## gas-phase dissociative ionization e⁻ + PH2(NEt2) → PH(NEt2) + H⁺ + 2 e⁻
r²SCAN-D4//ωB97X-D3(BJ) results
remark: not checked against measurements
Eth (thermochemical, 0 K): 16.55 eV

## reaction Ni(EtCp)2* + H* → Ni(EtCp)* + EtCpH* on Al/Ni-terminated NiAl(110), EtCpH: 1-ethylcyclopentadiene
harmonic transition-state theory on RPBE//rev-vdW-DF2 results
remark: the path may rise further; only an estimate, as no saddle converged
log10(kf/s⁻¹) at 200 °C, per site at unit coverages: -1.4
log10(kf/s⁻¹) at 300 °C, per site at unit coverages: 1.2
log10(kf/s⁻¹) at 400 °C, per site at unit coverages: 3.1
log10 kb (s⁻¹ per site, unit coverages) at 300 °C: -4.6

## clean InP(110), N atom (in C6H18HfN3; bonded to 2 C and Hf; one of 2 alike) of the adsorbed product of the step Hf(NMe2)4 → Hf(NMe2)3* + NMe2*, coverage 0.68 × 10¹⁴ cm⁻²
r²SCAN on r²SCAN+rVV10 geometries results
remark: the product may have lower forms
initial-state Bader charge of N (no core hole): -1.25 e
N Bader charge (core-hole state, incl. hole charge): -1.19 e
increase in the adsorbate's Bader electron population with the core hole (an overestimate of the charge transfer): 0.24

## cubic SrTiO3 (Pm-3m), La on Sr's site, in the growth that favours it most, with chemical potentials relative to the elements of -3.52 eV for La and -2.71 eV for Sr
r²SCAN with HSE06 band edges + a hydrogenic model with r²SCAN's band mass results
remark: not checked against measurements
formation energy at the VBM for charge state 0: -0.06 eV

## silicon(IV) oxide (SiO2), lattice O atom given an initial recoil energy, α-quartz phase, one run, 35.7 eV primary knock-on atom with 2 bonds to Si, 180 atoms, T = 0 K, initial velocity along [-0.37 -0.63 1 -0.83] at 23° to one of its bond vectors, aimed 0.6 Å off the Si atom 1.5 Å ahead
r²SCAN molecular dynamics results
kinetic energy of the primary knock-on atom at 2.71 fs: 23.59 eV
kinetic energy of the primary knock-on atom at 3.84 fs: 13.24 eV
kinetic energy of the primary knock-on atom at 5.88 fs: 9.67 eV
kinetic energy of the primary knock-on atom at 8.65 fs: 10.80 eV
kinetic energy of the primary knock-on atom at 12.55 fs: 8.83 eV
kinetic energy of the primary knock-on atom at 19 fs: 7.12 eV

## Cl_O in a-InGaZnO4 (cooling rate 270 K/ps), O site with Ga–O = 1.84 Å, Zn–O = 2.05, 2.18 Å and In–O = 2.14 Å before defect formation
HSE06 results
remark: a learned potential made the glass; not checked against measurements; one site in one model
(+1/-1) thermodynamic transition level below the conduction band edge: -0.44 eV

## the gas-phase reaction Al(CH3O)(CH3)2 → AlH(CH3)2 + HCHO
transition-state theory on CCSD(T)//PBE0-D3(BJ) with Lindemann falloff results
remark: the same calculation in ωB97M-V missed its lab check on main-group rates; the saddle lies below the separated products
log10 of the rate constant in s⁻¹ at 300 °C in 100 Pa of N2: -4.9

## RuCp2 adsorbed on TiN(111), with a full layer of O in the places of the next N, undissociated, 1.08 molecules/nm²
r²SCAN+rVV10 results
remark: an idealized termination; a bond of the surface opens
Bader charge on the adsorbate (net, positive for electron loss): 0.24 e
adsorbate-induced work-function shift, Δφ: -3.33 eV